First-principles data

Task: estimate the DFT (r2SCAN) result for Heusler Cu2InZr(111) (Zr-terminated, with Cu beneath and, on the other side, Cu-terminated, with In beneath).
Answer: average surface energy of the two slab faces 1.73 J m⁻² and average isotropic surface stress (positive = tensile) 1.7 N/m

Q: What does DFT (r2SCAN) give for the (001) surface of Sc2RuInC in P4/mmm (ending in RuIn over Sc2C and, on the other side, ending in Sc2C over RuIn)?
A: The average surface energy of the two slab faces is 1.78 J m⁻² and the average isotropic surface stress (positive = tensile) is 1.5 N/m.

Task: estimate the DFT (r2SCAN) result for SmSnZn(0001) in P63/mmc, No. 194 (Sm-terminated, with Zn beneath and, on the other side, Zn-terminated, with Sn beneath).
Answer: average surface energy of the two slab faces 1.36 J m⁻² and average isotropic surface stress (positive = tensile) -0.2 N/m

Q: What does DFT (r2SCAN) give for the (113) surface of Cu2HgGeTe2S2 in Fmm2 (ending in Te over Cu and, on the other side, ending in Ge over CuS)?
A: The average surface energy of the two slab faces is 0.30 J m⁻² and the average isotropic surface stress (positive = tensile) is 1.0 N/m.

Task: estimate the DFT (r2SCAN) result for the (0001) surface of GaAl2C in P63/mmc (ending in Al over C and, on the other side, ending in Ga over Al).
Answer: average surface energy of the two slab faces 1.66 J m⁻² and average isotropic surface stress (positive = tensile) 0.3 N/m

Q: What does DFT (r2SCAN) give for B6Nb5(010) in Cmmm, No. 65 (Nb-terminated, with B and B beneath)?
A: The average surface energy of the two slab faces is 3.37 J m⁻² and the average isotropic surface stress (positive = tensile) is 5.5 N/m.

Task: estimate the DFT (r2SCAN) result for In2Pd4SrY(10-11) in P-6m2, No. 187 (Pd-terminated, with Pd beneath and, on the other side, In-terminated, with Pd beneath).
Answer: average surface energy of the two slab faces 1.13 J m⁻² and average isotropic surface stress (positive = tensile) 0.7 N/m

Task: estimate the DFT (r2SCAN) result for SeSiTh(103) in I4/mmm, No. 139 (Si-terminated, with Se beneath and, on the other side, Se-terminated, with Th beneath).
Answer: average surface energy of the two slab faces 1.16 J m⁻² and average isotropic surface stress (positive = tensile) 1.5 N/m

Q: What does DFT (r2SCAN) give for the (101) surface of SrAg2Ge2 in I4/mmm (ending in Sr over Ag and, on the other side, ending in Ag over Ge)?
A: The average surface energy of the two slab faces is 0.95 J m⁻² and the average isotropic surface stress (positive = tensile) is 0.3 N/m.

Task: estimate the DFT (r2SCAN) result for CuHf4P(001) in P4/mcc, No. 124 (CuP-terminated, with 4 Hf beneath and, on the other side, terminated by 4 Hf, with CuP beneath).
Answer: average surface energy of the two slab faces 1.97 J m⁻² and average isotropic surface stress (positive = tensile) 1.0 N/m

Task: estimate the r2SCAN+rVV10 result for orthorhombic silicon phosphide(001) (P-terminated, with 2 P beneath).
Answer: average surface energy of the two slab faces 0.14 J m⁻², cleavage energy Ecl 17.8 meV Å⁻² and average isotropic surface stress (positive = tensile) 0.1 N/m

Task: estimate the DFT (r2SCAN) result for the (101) surface of LaMg4Pd in Pmma (ending in Mg over La and, on the other side, ending in La over Mg).
Answer: average surface energy of the two slab faces 0.92 J m⁻² and average isotropic surface stress (positive = tensile) 0.5 N/m